ordered GaP0.4As0.6 (space group #119), -1.6% biaxial strain in the (001) plane
functional: GFN1-xTB (tight binding)
atomic volume: 23.0 A^3/atom